Computed values

Formula & Space group & System & Theory & Remark & Result \\
\hline
beta-Si3N4 & P63/m & Mg on Si's site next to Si on N's site, charge 0, spin 1/2, on the N site with 3 Si at a mean 1.73 Å, about Cs symmetry, nucleus: Si with 3 N at 1.87 to 1.99 Å, part of the defect, 4.6 Å from the atom with the most spin & DD-PBE0 on HSE06 geometries & - & net spin on the atom (in its Voronoi cell) 0.001 electrons \\
wurtzite ZnO & - & Ag_Zn-N_O complex, charge -1, spin 1/2, about C3v symmetry, nucleus: Ag with 1 N at 2.14 Å and 3 O at 2.25 to 2.26 Å, part of the defect, 2.14 Å from the atom with the most spin & PBEsol on HSE06 geometries & - & net spin on the atom (in its Voronoi cell) 0.262 electrons \\
wurtzite AlN & - & Ta_Al, charge -1, spin 3/2, about Cs symmetry, nucleus: Ta with 5 N at 2.08 to 2.79 Å, part of the defect and with the most spin & DD-PBE0 on HSE06 geometries & sensitive to the k-mesh & net spin on the atom (in its Voronoi cell) 1.639 electrons \\
β-SiC & - & Zn_Si, 3C polytype, charge +1, spin 3/2, about Td symmetry, nucleus: Si with 4 C at 1.87 to 1.89 Å, 1.87 Å from the atom with the most spin, mean of 12 alike & r2SCAN on HSE06 geometries & - & net spin on the atom (in its Voronoi cell) 0.005 electrons \\
c-Si & - & Au_Si-Ga_Si complex, charge +1, spin 1/2, about Cs symmetry, nucleus: Ga with 3 Si at 2.39 to 2.40 Å and 1 Au at 2.64 Å, part of the defect, 4.08 Å from the atom with the most spin & r2SCAN on HSE06 geometries & - & net spin on the atom (in its Voronoi cell) 0.013 electrons \\
HfZrO4 & Pc & Ta on Hf's site next to Y on Zr's site, polar orthorhombic phase, Hf and Zr in alternate (001) planes, charge +1, spin 1/2, about C1 symmetry, nucleus: Hf with 7 O at 2.05 to 2.21 Å, 2.16 Å from the atom with the most spin & PBEsol on HSE06 geometries & a lower, rearranged state exists & net spin on the atom (in its Voronoi cell) -0.011 electrons \\
monoclinic HfO2 & - & S_O-V_Hf complex, charge -1, spin 1/2, on the O site with 3 Hf at a mean 2.08 Å, about C1 symmetry, nucleus: Hf with 7 O at 1.98 to 2.24 Å, 3.82 Å from the atom with the most spin & r2SCAN on HSE06 geometries & this charge is never the stable one & net spin on the atom (in its Voronoi cell) 0.010 electrons \\
3C-GaP & - & Zn_Ga-H_i complex, charge -1, spin 1/2, about Cs symmetry, nucleus: P with 1 H at 1.51 Å, 3 Ga at 2.34 to 2.58 Å and 1 Zn at 2.42 Å, 2.58 Å from the atom with the most spin & r2SCAN on HSE06 geometries & this charge is never the stable one & net spin on the atom (in its Voronoi cell) 0.093 electrons \\
ZB GaAs & - & As_Ga-Ga_As complex, charge +1, spin 1/2, about Cs symmetry, nucleus: Ga with 4 As at 2.45 to 2.47 Å, 6.17 Å from the atom with the most spin, mean of 2 alike & DFT-HSE06 & probably depends on the cell's size; sensitive to the k-mesh & net spin on the atom (in its Voronoi cell) 0.019 electrons; net s spin on the atom (in its PAW sphere) 0.001 electrons; net p spin on the atom (in its PAW sphere) 0.014 electrons; net d spin on the atom (in its PAW sphere) 0.004 electrons \\
wurtzite GaN & P63mc & Li_Ga-Sc_Ga complex, charge 0, spin 1, about Cs symmetry, nucleus: Sc with 4 N at 2.02 to 2.11 Å, part of the defect, 4.61 Å from the atom with the most spin & r2SCAN on HSE06 geometries & - & net spin on the atom (in its Voronoi cell) 0.011 electrons \\
hafnon (HfSiO4) & - & Y_Hf-H_i complex, charge +1, spin 1/2, about C1 symmetry, nucleus: Hf with 8 O at 2.05 to 2.30 Å, 2.18 Å from the atom with the most spin & PBEsol on HSE06 geometries & - & net spin on the atom (in its Voronoi cell) -0.007 electrons \\
rutile SnO2 & P42/mnm & Cd_Sn, charge +1, spin 3/2, about C1 symmetry, nucleus: Cd with 6 O at 2.11 to 2.31 Å, part of the defect, 2.3 Å from the atom with the most spin & DFT-HSE06 & - & net spin on the atom (in its Voronoi cell) 0.145 electrons; net s spin on the atom (in its PAW sphere) -0.029 electrons; net p spin on the atom (in its PAW sphere) -0.025 electrons; net d spin on the atom (in its PAW sphere) 0.187 electrons; net f spin on the atom (in its PAW sphere) 0.001 electrons \\
alpha-quartz SiO2 & P3221 & Cd on Si's site, charge +2, spin 2, about C2 symmetry, nucleus: Si with 4 O at 1.58 to 1.68 Å, 1.68 Å from the atom with the most spin, mean of 4 alike & DFT-HSE06 & a lower, rearranged state exists; the ground state is unsure & net spin on the atom (in its Voronoi cell) -0.013 electrons; net s spin on the atom (in its PAW sphere) -0.004 electrons; net p spin on the atom (in its PAW sphere) -0.011 electrons; net d spin on the atom (in its PAW sphere) -0.003 electrons \\
anatase TiO2 & I41/amd & Co_Ti, charge -1, spin 2, about Cs symmetry, nucleus: Co with 6 O at 1.88 to 2.09 Å, part of the defect and with the most spin & DFT-HSE06 & - & net spin on the atom (in its Voronoi cell) 3.211 electrons; net s spin on the atom (in its PAW sphere) 0.001 electrons; net p spin on the atom (in its PAW sphere) 0.011 electrons; net d spin on the atom (in its PAW sphere) 3.168 electrons \\
alpha-Al2O3 & R-3c & Os_Al, charge +3, spin 1, about C1 symmetry, nucleus: Os with 6 O at 1.83 to 1.96 Å, part of the defect and with the most spin & DFT-HSE06 & - & net spin on the atom (in its Voronoi cell) 1.310 electrons; net s spin on the atom (in its PAW sphere) 0.070 electrons; net p spin on the atom (in its PAW sphere) 0.011 electrons; net d spin on the atom (in its PAW sphere) 1.344 electrons; net f spin on the atom (in its PAW sphere) -0.017 electrons \\
hexagonal La2O3 & - & Fe_La, charge +3, spin 2, about C1 symmetry, nucleus: La with 7 O at 2.31 to 2.71 Å, 6.01 Å from the atom with the most spin & r2SCAN on HSE06 geometries & this charge is never the stable one; a lower, rearranged state exists & net spin on the atom (in its Voronoi cell) 0.015 electrons \\